Mn2Ca3O7 [Cmc21, no. 36], 600 K
functional: r2SCAN+U
lattice thermal conductivity (a): 2.6 W/(m K)
lattice thermal conductivity (b): 2.8 W/(m K)
lattice thermal conductivity (c): 3.0 W/(m K)